Relaxed structures from a DFT study of the reaction O-H* + SiI4 → O-SiI3* + HI (first ligand exchange) on α-cristobalite SiO2(101) with 4.9 single silanols per nm²

They can include metastable forms, forms that only their symmetry keeps from distorting, and reference structures, such as a clean host or a free molecule. Many lattices were held, and may come from another functional. Learned potentials proposed many of the starting structures, and made any amorphous part.

A slab (16 H, 4 I, 64 O and 33 Si atoms), relaxed in r2SCAN+rVV10 with the first 40 atoms held:
117
Lattice="12.8567 0 0 -2.0524 12.6918 0 0 0 27.5" pbc="T T F"
H 7.08 2.814 6
H 3.353 5.987 6
H -0.375 9.16 6
H 8.755 12.333 6
H 1.73 0.184 6.474
H 10.859 3.357 6.474
H 7.132 6.53 6.474
H 3.405 9.703 6.474
O 5.86 1.102 7.332
O 2.133 4.275 7.332
O 11.262 7.448 7.332
O 7.535 10.621 7.332
Si 6.589 2.542 7.355
Si 2.862 5.715 7.355
Si -0.866 8.888 7.355
Si 8.264 12.061 7.355
Si 2.254 0.295 7.843
O 9.267 0.518 7.773
Si 11.383 3.467 7.843
O 5.539 3.691 7.773
Si 7.656 6.64 7.843
O 1.812 6.864 7.773
Si 3.929 9.813 7.843
O 10.941 10.037 7.773
O 0 2.816 7.898
O 9.129 5.989 7.898
O 5.402 9.162 7.898
O 1.675 12.335 7.898
Si 5.232 0.017 8.345
O 2.383 1.84 8.29
Si 1.505 3.19 8.345
O 11.512 5.013 8.29
Si 10.634 6.363 8.345
O 7.785 8.186 8.29
Si 6.907 9.536 8.345
O 4.058 11.358 8.29
O 7.806 2.577 8.414
O 4.078 5.75 8.414
O 0.351 8.923 8.414
O 9.481 12.096 8.414
Si 9.101 1.721 8.85
Si 5.375 4.894 8.847
O 10.411 2.668 8.868
O 6.683 5.843 8.867
Si 1.653 8.066 8.853
O 2.955 9.022 8.865
Si 10.779 11.239 8.858
O -0.773 12.192 8.867
O 5.257 0.65 9.828
O 1.546 3.792 9.843
O 10.677 6.973 9.84
O 6.958 10.178 9.82
O 8.854 1.171 10.348
O 5.136 4.327 10.338
O 1.472 7.495 10.353
O 10.574 10.687 10.366
O 5.54 8.438 11.18
Si 6.288 9.872 11.249
O 1.746 11.656 11.219
Si 4.594 0.375 11.269
O 0.115 2.125 11.29
Si 0.918 3.536 11.304
O 9.276 5.261 11.258
Si 10.05 6.687 11.297
O 3.584 1.578 11.632
O -0.096 4.746 11.64
O 9.008 7.877 11.64
O 5.229 11.039 11.589
Si 9.356 1.299 11.878
Si 5.679 4.501 11.85
Si 1.964 7.699 11.884
Si 11.05 10.853 11.908
O 10.835 0.669 12.004
O 7.148 3.849 11.969
O 3.445 7.092 12.104
O -0.327 10.248 12.111
O 5.822 6.055 12.276
Si 4.996 7.44 12.345
O 2.068 9.264 12.276
O 5.76 0.353 12.391
Si 12.349 1.094 12.369
O 9.471 2.837 12.383
O 2.074 3.532 12.434
Si 8.663 4.24 12.359
O 11.209 6.707 12.422
O 7.443 9.887 12.383
Si 1.217 10.632 12.366
O -1.722 12.404 12.367
Si 5.011 12.158 12.741
O 8.344 0.453 12.813
Si 3.418 2.699 12.796
O 4.667 3.725 12.838
Si -0.307 5.87 12.792
O 0.93 6.912 12.837
Si 8.758 9.019 12.758
O 10.019 10.029 12.849
O 12.463 1.872 13.8
O 8.771 5.026 13.781
O 5.221 8.176 13.788
O 1.391 11.339 13.825
H 6.123 8.127 14.138
O -0.492 5.157 14.235
O 8.4 8.317 14.186
H 4.937 10.48 14.213
H 2.291 11.364 14.179
O 4.692 11.414 14.154
H 3.02 1.107 14.307
O 3.347 2.013 14.26
H -0.34 4.203 14.253
H 8.745 7.424 14.32
H 12.052 1.448 14.564
H 9.043 4.525 14.562
I 6.818 2.107 15.631
I 8.012 12.336 15.788
I 10.402 3.483 16.661
Si 8.884 1.55 16.784
I 8.416 1.031 19.113

A slab (15 H, 3 I, 64 O and 33 Si atoms), relaxed in r2SCAN+rVV10 with the first 40 atoms held:
115
Lattice="12.8567 0 0 -2.0524 12.6918 0 0 0 27.5" pbc="T T F"
H 7.08 2.814 6
H 3.353 5.987 6
H -0.375 9.16 6
H 8.755 12.333 6
H 1.73 0.184 6.474
H 10.859 3.357 6.474
H 7.132 6.53 6.474
H 3.405 9.703 6.474
O 5.86 1.102 7.332
O 2.133 4.275 7.332
O 11.262 7.448 7.332
O 7.535 10.621 7.332
Si 6.589 2.542 7.355
Si 2.862 5.715 7.355
Si -0.866 8.888 7.355
Si 8.264 12.061 7.355
Si 2.254 0.295 7.843
O 9.267 0.518 7.773
Si 11.383 3.467 7.843
O 5.539 3.691 7.773
Si 7.656 6.64 7.843
O 1.812 6.864 7.773
Si 3.929 9.813 7.843
O 10.941 10.037 7.773
O 0 2.816 7.898
O 9.129 5.989 7.898
O 5.402 9.162 7.898
O 1.675 12.335 7.898
Si 5.232 0.017 8.345
O 2.383 1.84 8.29
Si 1.505 3.19 8.345
O 11.512 5.013 8.29
Si 10.634 6.363 8.345
O 7.785 8.186 8.29
Si 6.907 9.536 8.345
O 4.058 11.358 8.29
O 7.806 2.577 8.414
O 4.078 5.75 8.414
O 0.351 8.923 8.414
O 9.481 12.096 8.414
Si 9.107 1.72 8.854
O 10.409 2.676 8.864
Si 5.379 4.893 8.853
O 6.681 5.849 8.865
Si 1.651 8.065 8.852
O 2.952 9.023 8.867
Si 10.777 11.238 8.85
O -0.772 12.188 8.868
O 5.233 0.624 9.847
O 1.526 3.837 9.819
O 10.669 7.012 9.82
O 6.935 10.18 9.82
O 1.461 7.479 10.347
O 10.544 10.662 10.341
O 8.927 1.152 10.354
O 5.191 4.326 10.356
O 0.107 2.138 11.235
O 9.207 5.334 11.209
O 5.437 8.531 11.211
Si 4.602 0.415 11.32
Si 0.858 3.574 11.258
Si 9.986 6.754 11.253
Si 6.245 9.937 11.252
O 1.709 11.716 11.326
O -0.184 4.764 11.59
O 8.957 7.951 11.582
O 5.242 11.157 11.578
O 3.615 1.648 11.666
Si 9.404 1.368 11.89
Si 5.674 4.558 11.887
Si 1.923 7.68 11.887
Si 11.025 10.846 11.875
O 10.877 0.758 12.135
O 7.142 3.94 12.137
O 3.401 7.09 12.145
O -0.365 10.193 12.061
O 5.797 6.128 12.247
O 9.522 2.935 12.269
O 2.022 9.252 12.26
O -1.674 12.404 12.27
O 5.765 0.393 12.44
Si 12.429 1.11 12.379
O 2.023 3.627 12.375
Si 8.691 4.313 12.366
O 11.139 6.768 12.388
Si 4.945 7.494 12.363
O 7.397 9.927 12.386
Si 1.161 10.607 12.359
Si -0.404 5.889 12.738
Si 8.714 9.061 12.74
O 8.348 0.596 12.832
Si 3.352 2.8 12.778
O 0.873 6.881 12.822
O 9.979 10.066 12.83
Si 5.061 12.243 12.775
O 4.622 3.799 12.853
O -0.191 1.805 13.835
O 8.921 5.03 13.815
O 5.165 8.198 13.818
O 1.33 11.241 13.852
H 6.076 8.202 14.15
O 8.373 8.319 14.149
H 0.706 1.737 14.197
O 2.956 2.173 14.222
H 9.825 4.979 14.162
O -0.754 5.167 14.156
H 4.859 10.534 14.208
O 4.931 11.497 14.202
H -0.389 4.287 14.307
H 8.691 7.414 14.261
H 3.593 1.662 14.74
Si 1.178 10.967 15.436
I 2.067 8.778 15.993
I -1.174 11.135 16.028
I 2.452 12.69 16.615

A slab (15 H, 3 I, 64 O and 33 Si atoms), relaxed in r2SCAN+rVV10 with the first 40 atoms held:
115
Lattice="12.8567 0 0 -2.0524 12.6918 0 0 0 27.5" pbc="T T F"
H 7.08 2.814 6
H 3.353 5.987 6
H -0.375 9.16 6
H 8.755 12.333 6
H 1.73 0.184 6.474
H 10.859 3.357 6.474
H 7.132 6.53 6.474
H 3.405 9.703 6.474
O 5.86 1.102 7.332
O 2.133 4.275 7.332
O 11.262 7.448 7.332
O 7.535 10.621 7.332
Si 6.589 2.542 7.355
Si 2.862 5.715 7.355
Si -0.866 8.888 7.355
Si 8.264 12.061 7.355
Si 2.254 0.295 7.843
O 9.267 0.518 7.773
Si 11.383 3.467 7.843
O 5.539 3.691 7.773
Si 7.656 6.64 7.843
O 1.812 6.864 7.773
Si 3.929 9.813 7.843
O 10.941 10.037 7.773
O 0 2.816 7.898
O 9.129 5.989 7.898
O 5.402 9.162 7.898
O 1.675 12.335 7.898
Si 5.232 0.017 8.345
O 2.383 1.84 8.29
Si 1.505 3.19 8.345
O 11.512 5.013 8.29
Si 10.634 6.363 8.345
O 7.785 8.186 8.29
Si 6.907 9.536 8.345
O 4.058 11.358 8.29
O 7.806 2.577 8.414
O 4.078 5.75 8.414
O 0.351 8.923 8.414
O 9.481 12.096 8.414
Si 9.109 1.722 8.85
O 10.409 2.678 8.864
Si 5.378 4.891 8.852
O 6.68 5.849 8.865
Si 1.65 8.065 8.855
O 2.954 9.021 8.867
Si 10.777 11.237 8.852
O -0.773 12.19 8.867
O 5.233 0.639 9.836
O 1.535 3.837 9.821
O 10.666 7.017 9.817
O 6.92 10.165 9.83
O 5.193 4.297 10.344
O 10.548 10.663 10.344
O 8.943 1.154 10.354
O 1.453 7.498 10.356
O 0.116 2.149 11.239
O 9.185 5.367 11.211
Si 4.58 0.417 11.292
Si 0.869 3.584 11.262
Si 9.984 6.775 11.253
O 5.452 8.55 11.297
Si 6.263 9.948 11.285
O 1.728 11.701 11.308
O 3.581 1.639 11.632
O -0.171 4.775 11.589
O 8.973 7.986 11.588
O 5.27 11.187 11.597
Si 9.439 1.399 11.877
Si 5.68 4.533 11.872
Si 1.93 7.684 11.895
Si 11.059 10.85 11.87
O -0.333 10.2 12.039
O 10.897 0.771 12.15
O 7.151 3.917 12.125
O 3.401 7.066 12.118
O 9.556 2.967 12.238
O 5.8 6.104 12.208
O 2.038 9.244 12.31
O -1.649 12.412 12.257
O 5.765 0.448 12.397
Si 12.455 1.113 12.383
O 2.028 3.631 12.39
Si 8.691 4.325 12.358
O 11.141 6.772 12.385
Si 4.941 7.461 12.394
O 7.433 9.969 12.401
Si 1.189 10.616 12.388
Si -0.4 5.898 12.738
Si 5.065 12.325 12.719
O 8.369 0.644 12.828
Si 3.352 2.781 12.763
O 4.632 3.766 12.84
O 0.876 6.887 12.835
Si 8.744 9.09 12.756
O 10.019 10.084 12.847
O -0.154 1.794 13.843
O 8.913 5.019 13.818
O 1.347 11.318 13.846
O 5.109 8.05 13.893
H 0.756 1.749 14.175
O 2.984 2.111 14.2
H 9.818 4.975 14.161
O -0.762 5.172 14.152
H 6.009 8.208 14.208
O 8.414 8.346 14.164
O 4.881 11.581 14.152
H -0.378 4.302 14.315
H 8.7 7.429 14.258
H 3.575 1.437 14.555
H 1.659 10.786 14.587
Si 4.919 11.824 15.74
I 6.211 1.409 16.204
I 7.183 11.479 16.534
I 3.39 10.212 16.756

A slab (15 H, 3 I, 64 O and 33 Si atoms), relaxed in r2SCAN+rVV10 with the first 40 atoms held:
115
Lattice="12.8567 0 0 -2.0524 12.6918 0 0 0 27.5" pbc="T T F"
H 7.08 2.814 6
H 3.353 5.987 6
H -0.375 9.16 6
H 8.755 12.333 6
H 1.73 0.184 6.474
H 10.859 3.357 6.474
H 7.132 6.53 6.474
H 3.405 9.703 6.474
O 5.86 1.102 7.332
O 2.133 4.275 7.332
O 11.262 7.448 7.332
O 7.535 10.621 7.332
Si 6.589 2.542 7.355
Si 2.862 5.715 7.355
Si -0.866 8.888 7.355
Si 8.264 12.061 7.355
Si 2.254 0.295 7.843
O 9.267 0.518 7.773
Si 11.383 3.467 7.843
O 5.539 3.691 7.773
Si 7.656 6.64 7.843
O 1.812 6.864 7.773
Si 3.929 9.813 7.843
O 10.941 10.037 7.773
O 0 2.816 7.898
O 9.129 5.989 7.898
O 5.402 9.162 7.898
O 1.675 12.335 7.898
Si 5.232 0.017 8.345
O 2.383 1.84 8.29
Si 1.505 3.19 8.345
O 11.512 5.013 8.29
Si 10.634 6.363 8.345
O 7.785 8.186 8.29
Si 6.907 9.536 8.345
O 4.058 11.358 8.29
O 7.806 2.577 8.414
O 4.078 5.75 8.414
O 0.351 8.923 8.414
O 9.481 12.096 8.414
Si 1.646 8.064 8.846
Si 10.779 11.24 8.847
Si 9.108 1.72 8.854
O 10.409 2.676 8.864
Si 5.378 4.895 8.857
O 6.682 5.847 8.865
O 2.953 9.016 8.871
O -0.771 12.19 8.867
O 1.543 3.842 9.816
O 10.662 7.008 9.823
O 6.956 10.15 9.835
O 5.242 0.617 9.85
O 1.399 7.47 10.328
O 10.565 10.664 10.338
O 8.929 1.149 10.353
O 5.182 4.351 10.368
O 0.134 2.117 11.201
O 9.227 5.318 11.221
O 5.491 8.487 11.243
Si 4.638 0.38 11.329
Si 0.879 3.554 11.251
Si 10.001 6.741 11.267
Si 6.3 9.894 11.283
O 1.779 11.661 11.334
O -0.173 4.727 11.596
O 8.978 7.934 11.624
O 5.294 11.114 11.6
O 3.627 1.588 11.692
Si 9.424 1.353 11.885
Si 5.672 4.547 11.902
Si 1.908 7.624 11.851
Si 11.066 10.852 11.863
O 3.384 6.992 12.001
O -0.327 10.185 12.041
O 10.905 0.748 12.106
O 7.145 3.931 12.113
O 9.527 2.918 12.277
O 5.769 6.104 12.337
Si 4.892 7.462 12.342
O 2.044 9.184 12.266
O -1.625 12.41 12.26
O 5.811 0.372 12.439
Si 12.455 1.102 12.354
O 2.044 3.59 12.369
Si 8.693 4.296 12.368
O 11.169 6.741 12.385
O 7.437 9.873 12.43
Si 1.205 10.555 12.354
Si -0.392 5.848 12.747
O 8.392 0.561 12.835
Si 3.365 2.757 12.785
O 0.895 6.83 12.828
Si 8.788 9.05 12.792
O 10.018 10.1 12.823
Si 5.1 12.212 12.781
O 4.638 3.749 12.859
O -0.178 1.814 13.806
O 8.874 5.002 13.826
O 4.985 8.261 13.762
O 1.381 11.166 13.857
H 0.714 1.744 14.178
O 2.961 2.147 14.236
H 9.776 5.03 14.176
O -0.73 5.122 14.164
H 5.143 10.531 14.232
O 4.918 11.469 14.206
H -0.434 4.209 14.269
H 8.445 7.435 14.292
O 8.695 8.364 14.25
H 4.347 8.046 14.452
H 3.597 1.631 14.749
Si 1.198 10.923 15.437
I -1.153 11.094 16.003
I 2.015 8.698 16.067
I 2.494 12.62 16.616

A slab (15 H, 3 I, 64 O and 33 Si atoms), relaxed in r2SCAN+rVV10 with the first 40 atoms held:
115
Lattice="12.8567 0 0 -2.0524 12.6918 0 0 0 27.5" pbc="T T F"
H 7.08 2.814 6
H 3.353 5.987 6
H -0.375 9.16 6
H 8.755 12.333 6
H 1.73 0.184 6.474
H 10.859 3.357 6.474
H 7.132 6.53 6.474
H 3.405 9.703 6.474
O 5.86 1.102 7.332
O 2.133 4.275 7.332
O 11.262 7.448 7.332
O 7.535 10.621 7.332
Si 6.589 2.542 7.355
Si 2.862 5.715 7.355
Si -0.866 8.888 7.355
Si 8.264 12.061 7.355
Si 2.254 0.294 7.843
O 9.266 0.518 7.774
Si 11.383 3.467 7.843
O 5.539 3.691 7.774
Si 7.656 6.64 7.843
O 1.812 6.864 7.774
Si 3.929 9.813 7.843
O 10.942 10.037 7.774
O 0 2.816 7.898
O 9.129 5.989 7.898
O 5.402 9.162 7.898
O 1.675 12.335 7.898
Si 5.232 0.017 8.345
O 2.383 1.84 8.29
Si 1.505 3.19 8.345
O 11.512 5.013 8.29
Si 10.634 6.363 8.345
O 7.785 8.186 8.29
Si 6.907 9.536 8.345
O 4.058 11.358 8.29
O 7.806 2.577 8.414
O 4.078 5.75 8.414
O 0.351 8.923 8.414
O 9.48 12.096 8.414
Si 10.777 11.239 8.85
Si 9.107 1.719 8.854
O 10.409 2.676 8.865
Si 5.379 4.893 8.854
O 6.681 5.849 8.865
Si 1.651 8.065 8.852
O 2.953 9.023 8.868
O -0.772 12.189 8.869
O 5.236 0.624 9.847
O 1.526 3.836 9.821
O 10.665 7.012 9.82
O 6.938 10.183 9.819
O 1.461 7.48 10.347
O 10.545 10.66 10.339
O 8.922 1.148 10.352
O 5.195 4.327 10.358
O 0.108 2.141 11.243
O 9.216 5.331 11.218
O 5.45 8.526 11.208
Si 4.606 0.417 11.32
Si 0.862 3.575 11.263
Si 9.99 6.753 11.257
Si 6.25 9.937 11.251
O 1.714 11.717 11.33
O -0.177 4.766 11.599
O 8.958 7.948 11.594
O 5.241 11.151 11.578
O 3.619 1.649 11.664
Si 9.406 1.358 11.886
Si 5.682 4.556 11.888
Si 1.93 7.682 11.885
Si 11.032 10.845 11.87
O 10.88 0.745 12.121
O 7.149 3.937 12.138
O 3.408 7.091 12.137
O -0.36 10.189 12.053
O 9.527 2.925 12.263
O 5.803 6.125 12.252
O 2.03 9.253 12.26
O -1.664 12.403 12.264
O 5.771 0.396 12.439
Si 12.429 1.103 12.377
O 2.029 3.626 12.379
Si 8.7 4.304 12.37
O 11.147 6.773 12.388
Si 4.953 7.493 12.36
O 7.402 9.931 12.386
Si 1.164 10.605 12.359
Si -0.396 5.896 12.742
Si 8.719 9.066 12.743
O 8.355 0.585 12.832
Si 3.359 2.799 12.779
O 0.883 6.884 12.824
O 9.987 10.067 12.828
Si 5.062 12.238 12.774
O 4.63 3.796 12.855
O -0.207 1.785 13.841
O 8.931 5.007 13.825
O 5.169 8.201 13.814
O 1.325 11.233 13.855
H 0.681 1.703 14.217
O 2.97 2.169 14.223
H 9.837 4.961 14.166
O -0.751 5.185 14.164
H 6.077 8.198 14.153
O 8.373 8.343 14.161
H 4.871 10.529 14.206
O 4.92 11.493 14.201
H -0.355 4.324 14.344
H 8.722 7.455 14.304
H 3.613 1.659 14.735
Si 1.151 10.955 15.436
I 2.034 8.766 16.007
I -1.211 11.12 15.991
I 2.408 12.675 16.635

A slab (15 H, 3 I, 64 O and 33 Si atoms), relaxed in r2SCAN+rVV10 with the first 40 atoms held:
115
Lattice="12.8567 0 0 -2.0524 12.6918 0 0 0 27.5" pbc="T T F"
H 7.08 2.814 6
H 3.353 5.987 6
H -0.375 9.16 6
H 8.755 12.333 6
H 1.73 0.184 6.474
H 10.859 3.357 6.474
H 7.132 6.53 6.474
H 3.405 9.703 6.474
O 5.86 1.102 7.332
O 2.133 4.275 7.332
O 11.262 7.448 7.332
O 7.535 10.621 7.332
Si 6.589 2.542 7.355
Si 2.862 5.715 7.355
Si -0.866 8.888 7.355
Si 8.264 12.061 7.355
Si 2.254 0.295 7.843
O 9.267 0.518 7.773
Si 11.383 3.467 7.843
O 5.539 3.691 7.773
Si 7.656 6.64 7.843
O 1.812 6.864 7.773
Si 3.929 9.813 7.843
O 10.941 10.037 7.773
O 0 2.816 7.898
O 9.129 5.989 7.898
O 5.402 9.162 7.898
O 1.675 12.335 7.898
Si 5.232 0.017 8.345
O 2.383 1.84 8.29
Si 1.505 3.19 8.345
O 11.512 5.013 8.29
Si 10.634 6.363 8.345
O 7.785 8.186 8.29
Si 6.907 9.536 8.345
O 4.058 11.358 8.29
O 7.806 2.577 8.414
O 4.078 5.75 8.414
O 0.351 8.923 8.414
O 9.481 12.096 8.414
Si 9.11 1.722 8.844
Si 10.778 11.239 8.847
O 10.408 2.68 8.864
Si 5.376 4.89 8.851
O 6.679 5.847 8.867
Si 1.649 8.065 8.853
O 2.955 9.019 8.869
O -0.771 12.189 8.867
O 5.269 0.638 9.837
O 1.557 3.842 9.817
O 10.65 6.997 9.83
O 6.9 10.161 9.837
O 8.953 1.129 10.335
O 5.173 4.288 10.337
O 1.443 7.491 10.35
O 10.548 10.665 10.337
O 0.17 2.109 11.199
Si 4.646 0.361 11.296
Si 0.91 3.548 11.259
O 9.222 5.348 11.284
Si 10.02 6.756 11.296
O 5.55 8.477 11.327
Si 6.317 9.904 11.32
O 1.851 11.615 11.268
O -0.141 4.717 11.615
O 3.598 1.535 11.659
O 9.026 7.969 11.668
O 5.28 11.083 11.717
Si 9.486 1.361 11.846
Si -1.735 10.837 11.84
Si 5.7 4.452 11.86
Si 1.957 7.632 11.878
O -0.271 10.167 11.936
O 7.174 3.825 12.034
O 3.436 7.002 12.036
O 10.949 0.726 12.084
O 9.6 2.925 12.215
O -1.573 12.395 12.242
Si 12.499 1.081 12.343
O 5.808 6.011 12.266
O 2.074 9.18 12.338
Si 1.241 10.564 12.337
O 5.819 0.402 12.413
O 2.078 3.571 12.379
Si 8.695 4.258 12.366
O 11.212 6.74 12.391
Si 4.97 7.385 12.368
O 7.516 9.958 12.395
O 8.434 0.592 12.797
Si 3.38 2.696 12.769
O 4.676 3.661 12.834
Si -0.352 5.845 12.761
O 0.941 6.82 12.839
Si 8.834 9.11 12.81
Si 5.12 12.291 12.773
O 10.124 10.081 12.854
O -0.145 1.781 13.802
O 5.184 8.054 13.838
O 1.354 11.325 13.77
O 8.765 4.851 13.871
H 0.759 1.744 14.15
O 3.002 2.048 14.213
O -0.673 5.132 14.185
H 9.627 5.119 14.213
H -0.435 4.201 14.27
O 8.657 8.485 14.289
O 4.974 11.688 14.28
H 3.536 1.309 14.533
H 7.771 8.179 14.51
H 4.821 7.617 14.611
H 1.298 10.821 14.585
Si 5.159 11.981 15.849
I 8.757 1.115 16.263
I 2.967 12.583 16.783
I 5.959 9.951 16.928
